1. (001)-oriented Pd2SrSi2 surface in P4/nmm, no. 129: PET-MAD, on structures that it relaxed and DFT didn't (remark: on the second side of (001), nearest to Pd) barrier to splitting gaseous H2 by a learned potential, which relaxed the structures 0.14 eV, transition-state energy for splitting H2 by a learned potential, which relaxed the structures 0.14 eV, energy of H2's fragments side by side by a learned potential, which relaxed the structures -0.49 eV